{"formula": "tetragonal barium titanate", "case": "Rh_Ba", "xc": "DD-RSH-CAM", "remark": "the perfect host is probably unstable at 0 K", "nearest-neighbour Rh–O distance, charge state +3 [Å]": 1.67, "distance of the Rh atom from the lattice site, charge +3 [Å]": 1.32, "nearest-neighbour Rh–O distance, charge state +2 [Å]": 1.87, "distance of the Rh atom from the lattice site, charge +2 [Å]": 1.06, "nearest-neighbour Rh–O distance, charge state +1 [Å]": 1.89, "distance of the Rh atom from the lattice site, charge +1 [Å]": 1.03}